Ba₃ScMo₂O₉ (Cm) / r2SCAN+U / ΔEf -2.96 eV/atom
Co₃Ni (Pmm2) / r2SCAN / ΔEf 0.00 eV/atom